Computed values

| Formula | System | Functional | Remark | Result |
|---|---|---|---|---|
| AlN | nitrogen-on-aluminum antisite (NAl), net magnetization 2 μB (q = -2), 1 μB (q = -3), metastable geometry for q = -3 | HISS + one-dimensional multiphonon theory with HSE06 coupling | such values missed their lab check badly, and real capture can be far faster | direct MPE electron capture cross section at 300 K (initial charge -2) 9.1e-19 cm² |
| SiClI adsorbed on Si-terminated TiSi(210) (axes b < c < a) | - | rev-vdW-DF2 | - | q$_{ads}$ (Bader) -0.62 e; work function change upon adsorption at one adsorbate per 0.97 nm² 0.05 eV; wavenumber of the stiffest harmonic adsorbate mode 357 cm^-1 |
| amorphous InGaZnO4 (cooled at 3 K/ps) | O atom (bonded to 1 In and 2 Ga; to 1 In, 2 Ga and 1 Zn without the defect; 3.81 Å from the defect) at interstitial H (charge -1; as a hydroxyl; nearest metals Ga at 2.4 Å, Ga at 2.4 Å, Zn at 2.5 Å, In at 3.1 Å and In at 3.2 Å) | LAK on r2SCAN geometries | such values missed their lab check; a learned potential made the glass; metals trap two of the electrons, and in HSE06 such forms are almost never as stable as charge +1; includes a lasting rearrangement of the glass; the sign means little, as η is near 1 | ¹⁷O C_Q 4.05 MHz |
| rutile-based superlattice of TiO$_{2}$ and GeO$_{2}$ layered parallel to the (001) plane | cation planes per layer: 5/1, stress-free, SG C2/m, axes: ideal rutile with a ≤ b, single domain, const. strain, T = 0 K | PBEsol | the same calculation in r2SCAN+rVV10 missed its lab check; undoped rutile TiO2 comes out much too soft | average static dielectric constant 165; cross-plane static dielectric constant κ 205; static relative permittivity along the a axis 144; static relative permittivity along the b axis 144; static dielectric constant along c 205 |
| β-Si$_{3}$N$_{4}$ | silicon interstitial (Si$_{i}$), q = -1, S = 1/2, approximate Cs symmetry | PBEsol on HSE06 geometries | - | integrated spin density summed over all N sites 0.31 electrons; integrated spin density summed over all Si sites 0.69 electrons |
| amorphous SiO$_{2}$ with 4.1 OH/nm² | TaCl5 adsorbed, 1.45 nm² supercell | optB88-vdW//r2SCAN+rVV10 | not checked against measurements; one patch of a glass that a learned potential made; the slab has a lower form | molecular adsorption energy (negative if bound) -1.18 eV |
| bare Ru(0001) surface | reaction Ru(C6H6)(chd) → C12H13Ru* + H* (by C-H scission; Ru(C6H6)(chd) = (benzene)(1,3-cyclohexadiene)ruthenium) at a full inhibitor layer of acetic acid (bound by AcOH → C2H3O2* + ½ H2; 7.6 per nm²), less one molecule per cell,, 1.57 nm² supercell | rev-vdW-DF2//r2SCAN+rVV10 | not checked against measurements | TS energy relative to separated reactants 2.19 eV; barrier height measured from the adsorbed state 2.64 eV; ΔE‡ shift of the TS level by the inhibitor (inhibited − uninhibited, best site on each) 4.81 eV; E(adsorbed products) − E(separated reactants) 1.72 eV |
| isolated He⁰–Hf⁰ atom pair | positive sign corresponds to δ+ on Hf, lowest electronic state obtained | scalar-relativistic r2SCAN | - | electric dipole moment μ(r = 1.4 Å) -0.35 D; electric dipole moment μ(r = 1.5 Å) -0.62 D; electric dipole moment μ(r = 1.6 Å) -0.84 D; electric dipole moment μ(r = 1.8 Å) -1.08 D; electric dipole moment μ(r = 2 Å) -1.11 D; electric dipole moment μ(r = 2.2 Å) -1.00 D |